Calculated properties

cubic Laves phase NbCr2, substitutional arsenic impurity at the chromium site, 1/16 substitution by DFT-PBEsol => D(E) averaged from about 0.4 eV below to about 0.4 eV above E_F 1.002 states/eV per atom
Nb3V8Al (P3m1), Ta substituting for V (site 2 of 4), 1 in 24 by DFT-HSE06 => D(E) averaged from about 0.4 eV below to about 0.4 eV above E_F 0.790 states/eV per atom
tetragonal ScFeAl5 (P4/mmm), neutral aluminum vacancy (11-fold site), supercell of 28 atoms by rSCAN (remark: doubtful: the average over energy may be far from the value at the Fermi level itself, and can even change the other way) => D(E) averaged from about 0.4 eV below to about 0.4 eV above E_F 0.456 states/eV per atom
monoclinic Zr7C3N4 (Cm) by DFT-HSE06 => D(E) averaged from about 0.4 eV below to about 0.4 eV above E_F 0.188 states/eV per atom
tetragonal Pd9Au2Zn (P4/mmm), substitutional copper impurity at the palladium site (site 1 of 4), 1/18 substitution by DFT-r2SCAN => D(E) averaged from about 0.4 eV below to about 0.4 eV above E_F 0.928 states/eV per atom
hexagonal TiNi2Al (P6_3/mmc), neutral titanium-on-nickel antisite, supercell of 32 atoms by DFT (LDA) => D(E) averaged from about 0.4 eV below to about 0.4 eV above E_F 0.735 states/eV per atom
monoclinic WTi2SiC4 (Pm), substitutional boron impurity at the carbon site (next to 1 Si, 2 Ti and 1 W), 1/16 substitution by DFT-PBEsol => D(E) averaged from about 0.4 eV below to about 0.4 eV above E_F 0.338 states/eV per atom
orthorhombic Ba2CuO3 (Immm), substitutional phosphorus impurity at the copper site, with 20% phosphorus by r2SCAN+SOC (remark: doubtful: the average over energy may be far from the value at the Fermi level itself, and can even change the other way) => D(E) averaged from about 0.4 eV below to about 0.4 eV above E_F 0.126 states/eV per atom